DFT results

compound	theory	remark	barrier height from the separately adsorbed reactants [eV]
the reaction cyclo[CCCH2CHCHCCHCH]* + O* → cyclo[CCCHCHCCHCHCH]* + OH* on Rh(111)	RPBE//rev-vdW-DF2	-	1.22
MoCl4* + BH2* → MoCl3* + BH2Cl* on Mo(321)	optB88-vdW//rev-vdW-DF2	the same calculation in rev-vdW-DF2 missed its lab check; the barrier may be too low, as DFT didn't follow the whole path; a much lower path may exist; only an estimate, as no saddle converged; a reactant or product has no intact minimum	1.99
elementary step Ir(CH2CHCH2)(CO)3* + O* → Ir(CH2CHCH2)(CO)2* + CO2* on Ir(211)	RPBE//rev-vdW-DF2	a lower path, on which other bonds change too, may exist; the barrier may be far too high, as the path may not begin at the reactant's lowest pose; only an estimate, as no saddle converged	1.74
reaction Ru(CH3)Cp(CO)2* + H* → RuCp(CO)2* + CH4* on Ru(0001)	rev-vdW-DF2	this method missed its lab check; the path may rise further; only an estimate, as no saddle converged	1.27